Computed values

HSE06 hybrid DFT gives Cd$_2$Mg$_3$S$_2$Te$_3$ [R3m] ((0001) biaxial strain, ε = -1%) (remark: without LO-TO splitting) a highest-frequency Γ mode without LO–TO splitting of 315 cm-1.
r2SCAN meta-GGA gives CoW [Pm-3m] (on the lattice of CoFe) (remark: without LO-TO splitting) a highest-frequency Γ mode without LO–TO splitting of 278 cm-1.
GGA-PBEsol predicts that W4Ni3 [P6/mmm] (remark: without LO-TO splitting) has a highest-frequency Γ mode without LO–TO splitting of 378 cm-1.
PET-MAD-S 1.6 (machine-learned potential) gives La2TlTe [Cmcm] (remark: without LO-TO splitting) a highest-frequency Γ mode without LO–TO splitting of 140 cm-1.
GGA-PBEsol gives Ba$_2$AlNbO$_6$ [Fm$\bar{3}$m] (+3% axial strain along [111] at fixed cross-section) (remark: without LO-TO splitting) a highest-frequency Γ mode without LO–TO splitting of 728 cm-1.
GGA-PBEsol predicts that TlPF$_6$ [R$\bar{3}$m] ((0001) biaxial strain, ε = +1.6%) (remark: without LO-TO splitting) has a highest-frequency Γ mode without LO–TO splitting of 781 cm-1.
MACE-MPA-0 (machine-learned potential) gives ZrHfZn4 [F-43m] (on the lattice of ZrTiZn4) (remark: without LO-TO splitting) a highest-frequency Γ mode without LO–TO splitting of 251 cm-1.
GGA-PBEsol predicts that Sr2PbSe3 [P-3m1] (remark: without LO-TO splitting) has a highest-frequency Γ mode without LO–TO splitting of 179 cm-1.